{"compound": "Al₂Pt", "space_group": "Fm-3m, cubic", "system": "Al randomly substituted for Pt, Pt-site fraction 17%, overall site fraction 5.8/100", "method": "LDA on PBEsol geometries", "electronic density of states at the Fermi energy, N(E_F) [states/(eV atom)]": 0.37}
{"compound": "amorphous InGaZnO₄ quenched at 3 K/ps", "system": "O atom (bonded to 1 In, 1 Ga and 2 Zn; 2.90 Å from the defect) at an O vacancy holding one H (charge +1; as H on metal; the missing O was bonded to 1 In, 1 Ga and 1 Zn; nearest metals Ga at 1.9 Å, Zn at 1.9 Å, In at 2.2 Å, Ga at 3.5 Å and Ga at 3.5 Å)", "method": "r²SCAN", "remark": "such values missed their lab check; a learned potential made the glass", "¹⁷O quadrupole coupling constant (C_Q) [MHz]": -1.26, "asymmetry η_Q of the quadrupole coupling tensor": 0.79}